formula & space group & functional & modulus of elasticity in shear [GPa] & Young's modulus (Y) [GPa] & Poisson's ratio (μ) & D$_{calc}$ [g/cm³] & hydrostatic bulk modulus [GPa] & A$_{U}$ \\
\hline
La$_{2}$Co$_{2}$Cu & Immm & r2SCAN & 20.9 & 57.2 & 0.37 & 7.65 & 71.1 & 1.4 \\